crystal  system  functional  remark  specific surface energy (mean of both faces, relative to the crystal and free HF and H2O at 0 K) [J m⁻²]  energy with respect to the bulk monoclinic (P21/c) phase and isolated HF and H2O molecules at 0 K [meV per cation]
isolated slab with 8 metal-atom layers built from bulk P42/nmc HfO2 in the (100) orientation  indexed on a 3.6 × 3.6 × 5.2 Å cell, with 2 × (O replaced by 2 F) on each face per 37 Å² cell  one-shot HSE06 on r2SCAN+rVV10 orbitals and geometries  not checked against measurements; it may have no barrier to the lower form; only metastable  -0.44  28.7